{"compound": "Ag1 Au1 Pb8", "space_group": "C222, no. 21", "method": "PBEsol", "remark": "doubtful: the cell and its end members may not have kept one structure", "mixing energy relative to AuPb4 and AgPb4 in the Ccce structure [meV atom⁻¹]": 0.337}